Simulation summary

LAK + Landauer transport gives S substituting for Al at the (211) twin boundary in θ-CuAl2 (2.71 solute atoms per nm²) (remark: the same calculation in r2SCAN missed its lab check on pure metals' clean boundaries; may include another fault beside the boundary; may not be converged) an excess specific resistance relative to the clean boundary of 0.3 fΩ m², an ASR (area-specific resistance) of 1.25 fΩ m², a mean reflection coefficient for electrons of 53.8 % and a G/A (Landauer) of 0.4310 ×10¹⁵ S/m².
r2SCAN gives a Ga atom (bonded to 4 O; 3.78 Å from the defect) at an O vacancy holding one H (charge +1; as H on metal; the missing O was bonded to 3 In and 1 Zn; nearest metals Zn at 2.0 Å, In at 2.0 Å, In at 2.7 Å, In at 3.1 Å and Ga at 3.3 Å) in amorphous InGaZnO4 generated with a cooling rate of 3 K/ps (remark: such values missed their lab check; a learned potential made the glass) a ⁷¹Ga NMR quadrupolar coupling parameter C_Q of -12.8 MHz and a η (EFG) of 0.74.
RPBE//rev-vdW-DF2 gives CH3CO on the (0001) surface of ruthenium (remark: the same calculation in rev-vdW-DF2 missed its lab check) a formation energy (gas-phase references: CH4, H2O, H2) of 2.30 eV.
ωB97M-V//ωB97X-D3(BJ) gives the gas-phase dissociation HfF2(NH3) → HfF2 + NH3 (remark: not checked against measurements; the spin-orbit correction may lower a closed shell slightly too much) a D_0 of 0.85 eV.
rev-vdW-DF2//r2SCAN+rVV10 predicts that the reaction O-H* + SiCl4 → O-SiCl3* + HCl on amorphous SiO2 surface bearing 4.1 OH groups per nm² (1.45 nm² cell) (remark: r2SCAN+rVV10 missed its lab check on barriers; one patch of a glass that a learned potential made; the slab has a lower form) has an apparent barrier (transition state vs. separated reactants) of 0.58 eV.
transition-state theory on r2SCAN+rVV10 predicts that the reaction Hf(OtBu)4 → Hf(OtBu)3* + OtBu* (Hf(OtBu)4 = tetrakis(tert-butoxo)hafnium) at a full inhibitor layer of butanethiol (bound by BuSH → C4H9S* + ½ H2; 6.1 per nm²) on clean (111) surface of copper (1.48 nm² cell, gas at 10 Pa) (remark: not checked against measurements; a higher saddle may lie on the way; a product has no bond to the surface, and might desorb; a surface atom is drawn up, over an unknown barrier; an inhibitor lifts off the surface, over an unknown barrier; an unconfirmed saddle; includes a rearrangement of the surface; the inhibitors move aside, over an unknown barrier; with estimated vibrations) has a log10 of the rate constant of the reverse reaction in s⁻¹ at 250 °C of 10.7.
DLPNO-CCSD(T)/CBS//B3LYP-D4 plus ωB97M-V/SMD solvation with no outer waters predicts that the aqueous half-reaction [Sn(OH)4(H2O)2] + 2 H⁺ + 2 e⁻ ⇌ [Sn(OH)2(H2O)] + 3 H2O (remark: the same calculation in ωB97M-V/SMD missed its lab check; the method's mean absolute error on like measurements is 0.29 V) has a standard electrode potential relative to the standard hydrogen electrode (SHE) of 0.30 V.
ωB97M-V//ωB97X-D3(BJ) predicts that gaseous PH(SiH3)⁺ (rearranged, cation of: hydrido(silyl)phosphorus) has a ground-state 2S + 1 value of 1.
rev-vdW-DF2 gives the reaction Al(C2H5)(dmap)* → Al(C2H5)* + dmap* on Al/Ni-terminated NiAl(110) (dmap: 1-dimethylamino-2-propoxide) (remark: this method puts whole depositions too far uphill) a reaction energy with each species adsorbed separately of 0.83 eV.
r2SCAN-D4//ωB97X-D3(BJ) gives the gas-phase dissociative electron attachment e⁻ + SiH2(OMe) → SiH2⁻ + OCH3 (remark: not checked against measurements) a thermochemical reaction threshold ΔE(0 K) of 2.46 eV.
transition-state theory on r2SCAN+rVV10 gives the reaction Hf(MeCp)2Me2 → Hf(MeCp)Me2* + MeCp* (Hf(MeCp)2Me2 = dimethylbis(methylcyclopentadienyl)hafnium) on clean (111) surface of platinum (1.07 nm² cell, gas at 10 Pa) (remark: this method missed its lab check on sticking probabilities; a higher saddle may lie on the way; a lower, reacted state exists; crowded by its periodic images; its electronic state is in doubt; the saddle may be that of another motion) a log10 of the net rate per site in s⁻¹ at 150 °C, for this reaction in the absence of competing ones of 4.1, a log10 of the net rate per site in s⁻¹ at 250 °C, for this reaction in the absence of competing ones of 4.1, a log10 of the net rate per site in s⁻¹ at 350 °C, for this reaction in the absence of competing ones of 4.0 and a log10 of the net rate per site in s⁻¹ at 450 °C, for this reaction in the absence of competing ones of 4.0.
r2SCAN gives an O atom (bonded to 3 Ga; to 1 In and 3 Ga without the defect; 3.47 Å from the defect) at interstitial H (charge +1; as a hydroxyl; nearest metals Ga at 2.3 Å, Ga at 2.4 Å, Ga at 2.5 Å, Ga at 2.8 Å and Ga at 3.4 Å) in amorphous indium gallium oxide with an atomic In:Ga ratio of 1:5 (remark: not checked against measurements; a learned potential made the glass; includes a lasting rearrangement of the glass; without the cell's charged background, about 0.2 eV higher per unit of positive charge; with the core hole its sign may differ) an initial-state O 1s binding energy relative to the average for oxygen in the defect-free film of -0.49 eV and an initial-state ΔBE(O 1s) vs. the same atom without the defect of -0.15 eV.
HSE06 (relaxed in HSE06) predicts that interstitial H in amorphous In-Ga oxide (In:Ga = 1:1) (mean over samples, Fermi level at the conduction band minimum, against ½H2) (remark: a learned potential made the glass; not checked against measurements) has a defect formation energy at the lowest-energy site, q = +1 of -1.11 eV and a lowest formation energy over sites at charge -1, considering only hydride configurations at -1 of 0.86 eV.
PBEsol gives Pt_3 on clean tetragonal W2N(001) (β-Mo2N structure) (lowest form found, unreacted with the surface) (remark: the same calculation in r2SCAN+rVV10 missed its lab check; a much lower form may have been missed; rests on an intact structure that is metastable against reacting with the surface; the program warned about an electronic state; the surface is metastable, as it has a lower form; the flat form isn't level) an average energy per atom needed to remove all atoms of the cluster from the surface to vacuum as free atoms of 6.56 eV.
optB88-vdW//rev-vdW-DF2 gives the reaction CH3CH* + O* → CH2CH* + OH* on Ir(211) (remark: the same calculation in rev-vdW-DF2 missed its lab check) a transition-state energy relative to the separately adsorbed reactants of 1.69 eV.
PBEsol predicts that perovskite SrSnO3 ((001) film at +3% biaxial strain, space group Pnma, pseudocubic axes a ≤ b, single domain at 0 K and fixed strain) (remark: not checked against measurements) has an orientationally averaged static dielectric constant of 19.7, a static relative permittivity along the film normal of 17.0, a total (electronic + ionic) dielectric constant along a of 21.1, a zero-frequency dielectric constant for E ∥ b of 21.1 and a static εr along c of 17.0.
rev-vdW-DF2 predicts that Mo(C6H6)(CO)3(a) → Mo(C6H6)(CO)2(a) + CO(a) on the molybdenum (110) surface (remark: this method puts whole depositions too far uphill) has a reaction energy with each species adsorbed separately of -0.23 eV.
ωB97M-V//ωB97X-D3(BJ) gives the gas-phase reaction SiCl2(CO)⁻ → SiCl2⁻ + CO (remark: not checked against measurements) a ΔE_diss(0 K) of 0.25 eV.
optB88-vdW//rev-vdW-DF2 gives PF2 adsorbed on Al-terminated RuAl(100) (remark: the same calculation in rev-vdW-DF2 missed its lab check; some starts fell apart, so it may be short-lived) a formation energy (gas-phase references: HF, PH3, H2) of -1.74 eV.
ωB97M-V/C-PCM//B3LYP-D4 gives aqueous-phase scission of the tantalum–oxygen bond in TaO(OH)2-OTaO(OH)2 (a molecular model for Ta2O5) by HF (3 further explicit waters, etchant at 1 mol/L, an alternative to the lowest path found, a path on which the metal first binds the new group) (remark: this method missed its lab check; the metal has fewer neighbors than in many solids, so may react far more easily than its film; the metal may hold too few waters; ωB97M-V's barriers on metals are below measured ones; forms with a further bridge, which can be much lower, were left out) a Gibbs free energy barrier at 25 °C (largest rise from the reactants or any preceding minimum) of 135.2 kJ/mol.
r2SCAN predicts that Ge at the Cu(111)/β-Si3N4(0001) coincidence interface (one solute atom per 0.50 nm², matched at 9:1 surface cells, rotated by 0°, Si3N4 strained by -0.3% and -0.3%) (remark: this method missed its lab check; an idealized interface, with no sites tried inside the Si3N4; the conductor would break within itself first; the fracture surfaces are metastable; includes a transfer of charge that parted faces wouldn't have) has a Rice-Wang ΔW_sep per solute, solute retained on the cleaved Si3N4 surface (< 0 embrittling) of 0.12 eV and an areal change in work of separation caused by the solute (negative if embrittling), solute on the Si3N4 fracture surface of 0.04 J/m^2.
r2SCAN-D4//ωB97X-D3(BJ) gives the dissociation of an isolated HfS2 molecule into HfS and S⁻ upon capture of a free electron (remark: not checked against measurements) a thermochemical reaction threshold ΔE(0 K) of 2.98 eV.
PBEsol predicts that ZrO2:(In,Nb) in the polar Pca2₁ phase, on 3.12% and 3.12% of cation sites respectively (stress-free, one quasi-random Zr30InNbO64 cell, single domain, axis 1 the long one and 3 along the polarization as counted from fluorite) (remark: not checked against measurements) has a C11 of 352 GPa, a C22 of 370 GPa, a C33 of 359 GPa, a C23 of 124 GPa, a C13 of 107 GPa and a C12 of 140 GPa.
PBEsol on r2SCAN+rVV10 geometries predicts that a slab model of the tetragonal Hf0.5Zr0.5O2 (100) surface (P42/nmc, free-standing, 8 cation layers) (indexed on a 3.6 × 3.6 × 5.2 Å cell, Hf and Zr in alternate planes, with 3 × (O replaced by NH) on each face per 37 Å² cell) (remark: not checked against measurements; it may have no barrier to the lower form; only metastable) has a surface energy γ (mean of both faces, relative to the crystal and free NH3 and H2O at 0 K) of 2.57 J/m^2 and an energy with respect to the bulk monoclinic (P21/c) phase and isolated NH3 and H2O molecules at 0 K of 851.7 meV per cation.